With r²SCAN, we obtain for orthorhombic Rh2CuSi in Pnma, orthorhombic a ρ_calc of 9.43 g/cm³, a decomposition energy (negative if stable) of 99 meV/atom, a cohesive energy Ec of 5.34 eV per atom and a DOS at the Fermi level of 0.69 per eV per atom.